{"compound": "lead chloroplatinate", "space_group": "R-3m, no. 166", "method": "r2SCAN+rVV10", "electron effective mass [m₀]": 0.46}
{"compound": "KNpGeO5", "space_group": "C2/c, no. 15", "method": "DFT (r2SCAN)", "electron effective mass [m₀]": 10.00}
{"compound": "InSiP3", "space_group": "Pnma, no. 62", "method": "DFT (r2SCAN)", "electron effective mass [m₀]": 0.43}
{"compound": "Ca3CoScO6", "space_group": "R-3c, no. 167", "method": "r2SCAN+U", "electron effective mass [m₀]": 7.50}
{"compound": "Na3B3O4(OH)4", "space_group": "Cc, no. 9", "method": "DFT (r2SCAN)", "electron effective mass [m₀]": 0.56}
{"compound": "Cs3SrCu2(SCN)7", "space_group": "I-42m, no. 121", "method": "DFT (r2SCAN)", "electron effective mass [m₀]": 3.10}
{"compound": "SrAcCrO4", "space_group": "I4mm", "method": "r2SCAN+U", "electron effective mass [m₀]": 0.59}
{"compound": "huntite-type YSc3(BO3)4", "method": "DFT (r2SCAN)", "electron effective mass [m₀]": 7.40}
{"compound": "RbBi2(SeO3)F5", "space_group": "P21/c, no. 14", "method": "DFT (r2SCAN)", "electron effective mass [m₀]": 1.50}
{"compound": "Cs2PrNdS4", "space_group": "P2/m, no. 10", "method": "r2SCAN+rVV10", "electron effective mass [m₀]": 0.51}
{"compound": "Sr3MnTi2O9", "space_group": "P-3m1, no. 164", "method": "r2SCAN+U", "electron effective mass [m₀]": 1.40}
{"compound": "RbNbSBr4", "space_group": "C2, no. 5", "method": "r2SCAN+rVV10", "electron effective mass [m₀]": 1.70}